First-principles data

crystal	method	result
C in Si(001) (strain +1.2%, Δμ_Bi = −0.2 eV)	our DFT code (r2SCAN)	surface free energy 0.665 J/m^2; threshold chemical potential for clearing -1.03 eV; distance to the nearest phase transition 0.64 eV
P in Ge(001) in the presence of Br (Δμ = −0.12 eV)	VASP (PBE)	surface free energy 0.349 J/m^2; threshold chemical potential for clearing -0.654 eV; mean value of the surface stress -0.240 N/m; distance to the nearest phase transition 0.45 eV; energy change upon segregation ΔE_seg -0.498 eV
Si in Ge(001) (strain +1%, Δμ_Te = −0.09 eV)	r²SCAN	surface free energy 0.241 J/m^2; threshold chemical potential for clearing -0.914 eV; mean value of the surface stress -0.359 N/m; distance to the nearest phase transition 0.82 eV; energy change upon segregation ΔE_seg -0.111 eV